{"compound": "loss of one H atom from surface-bound Ti(CH₃CH(CH₂)CH₃)Br₃ yielding Ti(CH₃C(CH₂)CH₃)Br₃ and H adsorbates on aluminum-terminated Al₃Ti(110)", "method": "rev-vdW-DF2", "remark": "this method puts whole depositions too far uphill", "ΔrE for separately adsorbed species [eV]": 0.44}
{"compound": "NH3 adsorbed on Ru(0001) precovered with 2.0 CH2CHCHCH2 per nm²", "system": "1.02 nm² cell", "method": "RPBE//rev-vdW-DF2", "remark": "the same calculation in rev-vdW-DF2 missed its lab check on clean surfaces", "binding energy to the surface (negative if bound) [eV]": -0.19, "adsorption energy relative to that on the clean surface (positive = destabilized) [eV]": 0.45}
{"compound": "gaseous c-C5F10", "system": "name: decafluorocyclopentane", "method": "B2GP-PLYP-D3(BJ)//ωB97X-D3(BJ)", "first vertical ionization energy [eV]": 12.75, "adiabatic IE [eV]": 11.80, "adiabatic EA [eV]": 0.71}
{"compound": "hydrolytic Si–O cleavage facilitated by aqueous ethylenediamine in a Si(OH)₃-OSi(OH)₃ cluster representing SiO₂", "system": "3 added explicit waters, c(etchant) = 1 mol/L, along the associative path", "method": "ωB97M-V/SMD//B3LYP-D4", "remark": "this method missed its lab check", "Gibbs free energy of the reactant complex relative to the separated reactants at 25 °C [kJ mol⁻¹]": 1.3, "activation free energy ΔG‡ from the isolated reactants to TS1 at 25 °C (H transfer with formation of the Si-O bond) [kJ mol⁻¹]": 38.1, "ΔGIM relative to the sum of the isolated reactants (adduct intermediate, T = 25 °C) [kJ mol⁻¹]": 28.5, "Gibbs energy at 25 °C of the second transition state, where the silicon–oxygen bond breaks, referenced to infinitely separated reactants [kJ mol⁻¹]": 40.2, "product-complex free energy at 25 °C, referenced to the free reactants [kJ mol⁻¹]": 0.7}
{"compound": "clean (110) facet of Mo", "system": "tricarbonyl(cycloheptatriene)molybdenum adsorbed on a full inhibitor layer of trimethoxy(propyl)silane (bound by Si(nPr)(OMe)3 → SiC5H13O2* + CH2O* + ½ H2; 2.0 per nm²), less one molecule per cell,, 1.54 nm² of surface per supercell", "method": "rev-vdW-DF2//r2SCAN+rVV10", "remark": "not checked against measurements; a structure isn't fully relaxed", "E_ads of the molecule (negative = bound) [eV]": -2.06}
{"compound": "gas-phase ion-pair formation e⁻ + AlH3(NMe3) → AlH2(NMe3)⁺ + H⁻ + e⁻", "method": "PBE0-D3(BJ)//ωB97X-D3(BJ)", "remark": "not checked against measurements", "0 K thermochemical limit for the reaction [eV]": 8.28}
{"compound": "amorphous multicomponent oxide with In, Ga and Zn cations in a mole ratio of 1:2:1", "system": "In atom (with a share of the trapped electrons; neighbours O at 2.17, 2.22, 2.35 and 2.37 Å; nearest metal Ga at 2.65 Å; 4.55 Å from the defect) at interstitial H (charge -1; as a hydroxyl; nearest metals Ga at 2.3 Å, Zn at 2.3 Å, In at 2.6 Å, Ga at 2.8 Å and Ga at 3.0 Å)", "method": "LAK on r2SCAN geometries", "remark": "such values missed their lab check, which had only other elements; a learned potential made the glass; it may ionize in a larger cell; metals trap two of the electrons, and in HSE06 such forms are almost never as stable as charge +1", "¹¹⁵In quadrupolar coupling constant C_Q [MHz]": -391, "asymmetry ηQ of the quadrupole coupling tensor": 0.24}
{"compound": "CH₃CHCHCCH on the Al/Ir-terminated (110) surface of IrAl", "method": "r2SCAN+rVV10//rev-vdW-DF2", "remark": "the same calculation in rev-vdW-DF2 missed its lab check", "binding energy to the surface (negative if bound) [eV]": -3.25, "formation energy ΔEf with respect to gaseous CH₄ and H₂ [eV]": 4.89}
{"compound": "free-standing Hf₀.₅Zr₀.₅O₂ slab (parent phase: monoclinic P21/c, orientation: (100), cation layers: 6)", "system": "alternately stacked Hf and Zr planes, 2 F replacing one O at a coverage of 2 substitution(s) per 27 Å² cell on each face", "method": "one-shot HSE06 on r2SCAN+rVV10 orbitals and geometries", "remark": "not checked against measurements; the k-mesh can miss a band edge", "bulk-referenced electron affinity (average of the two surfaces) [eV]": 2.92}
{"compound": "step in which adsorbed Al(C₂H₅)₃Cl and adsorbed RuCl₃ react to give adsorbed Al(C₂H₅)₂Cl and adsorbed Ru(C₂H₅)Cl₃ on Al-terminated RuAl(100)", "method": "harmonic transition-state theory on rev-vdW-DF2", "remark": "this method missed its lab check on barriers; a pose with a barely broken bond is lower; a bond is so stretched that an adsorbate may be little more than its pieces; close to its periodic image, so may depend on the cell's size; the barrier may be far too high, as the path may not begin at the reactant's lowest pose; only an estimate, as no saddle converged", "log10 of the forward reaction rate per site in s⁻¹ at unit coverages and 200 °C": 0.3, "log10 of the forward reaction rate per site in s⁻¹ at unit coverages and 300 °C": 2.0, "log10 of the forward reaction rate per site in s⁻¹ at unit coverages and 400 °C": 3.2}
{"compound": "S replacing one Si atom at a depth of 3.5 Å in Ni-terminated δ-Ni₂Si(100)", "system": "lattice parameters b < a < c", "method": "BEEF-vdW on rescaled rev-vdW-DF2 geometries", "remark": "the same calculation in rev-vdW-DF2 missed its lab check on pure metals; the clean slab may be magnetic", "E_sub (S from H₂S(g) − H₂(g), Si to Si(s)) [eV]": 1.72}
{"compound": "the gas-phase ligand exchange Ni(CH2CHCH2)Cp + AlI3 → NiCpI + Al(CH2CHCH2)I2", "method": "CCSD(T)//ωB97X-D3(BJ)", "remark": "not checked against measurements; a large T1 diagnostic", "ΔHr(T = 298 K) [kJ mol⁻¹]": 88.1}
{"compound": "NiYP", "space_group": "P6₃/mmc", "system": "r2SCAN-optimized geometry", "method": "GGA-PBEsol", "areal ballistic conductance for transport normal to the (0001) plane [×10¹⁵ S/m²]": 0.389, "areal ballistic conductance for transport normal to the (101̄0) plane [×10¹⁵ S/m²]": 0.495, "areal ballistic conductance for transport normal to the (112̄0) plane [×10¹⁵ S/m²]": 0.494, "areal ballistic conductance for transport normal to the (101̄1) plane [×10¹⁵ S/m²]": 0.491}
{"compound": "alpha-GeTe", "system": "nitrogen incorporated on the tellurium sublattice (N_Te)", "method": "HSE", "remark": "this method missed its lab check", "highest thermodynamically stable charge state [e]": 0.00, "q_min (lowest stable charge state) [e]": -1}
{"compound": "p(2×2)-O/Ir(111) (0.25 ML, fcc hollow)", "system": "C atom (bonded to 3 H and Si; one of 2 alike) of intact adsorbed SiMe2(NMe2)2, adsorbate coverage of 0.98 per nm²", "method": "r2SCAN ΔSCF on r2SCAN+rVV10 geometries", "remark": "not checked against measurements", "C 1s core-level shift (CLS) referenced to C with 3 H and one Si as neighbors in the free SiMe2(NMe2)2 molecule, with the adsorbate-free substrate's work function added [eV]": 0.31, "initial-state part of the C 1s shift (relative to C bonded to 3 H and Si in gaseous SiMe2(NMe2)2, after adding the adsorbate-free surface's work function) [eV]": 1.88, "final-state (screening) part of the C 1s shift (relative to C bonded to 3 H and Si in gaseous SiMe2(NMe2)2, after adding the adsorbate-free surface's work function) [eV]": -1.57}
{"compound": "the gas-phase ion-pair formation e⁻ + W(CO)5(CNMe) → W(CO)4(CNMe)⁻ + CO⁺ + e⁻", "system": "CNMe: methyl isocyanide", "method": "B2GP-PLYP-D3(BJ)//ωB97X-D3(BJ)", "remark": "not checked against measurements", "0 K thermochemical limit for the reaction [eV]": 14.39}